Simulation summary

formula; space group; case; theory; result
tetragonal CaMgBi; I4/mmm; (100) facet, film 9.0 angstroms in thickness; r2SCAN+SOC; N(E) within ~0.2 eV of EF 0.343 states/eV per atom
V2S3; R-3c; (10-11) surface, 4.6 Å film; PBEsol; calculated energy band gap 0.00 eV
CdZn3Se2Te2; Cm; (010) surface, 6.3 Å film; HSE06; surface energy per unit area 0.26 J/m^2
tetragonal Ni2MnGa; I4/mmm; (100) facet, film 5.6 angstroms in thickness; WC; net magnetic moment μ 1.08 Bohr magnetons per atom
Pb4CdSTe4; R-3m; (11-20) surface, 8.8 Å film; PET-OMAD-S (machine-learned potential); surface energy per unit area 0.26 J/m^2
monoclinic HfS3; P2_1/m; -; r2SCAN+D3(BJ); B0 46 GPa
monoclinic Zr4Pd4SnGeSi2; Pm; -; PBEsol; harmonic mean of the directional hole effective masses 0.576 m_0
rhombohedral TlSnBr3; R3c; point defect Cs_{Tl}, 1/6 substitution; r2SCAN; "calculated largest eigenvalue gap in the neighborhood of the Fermi level 1.525 eV; calculated electronic gap between occupied and empty levels 1.525 eV"